Task: estimate the DFT-r2SCAN result for Al diffusion along the Σ19 (116)[1-10] symmetric tilt grain boundary in bcc Mo (remark: this method missed its lab check; may depend on the cell's width; a lower path may exist).
Answer: vacancy-mediated migration barrier of substitutional Al on Mo sites along [33-1], as an Al–vacancy pair 2.73 eV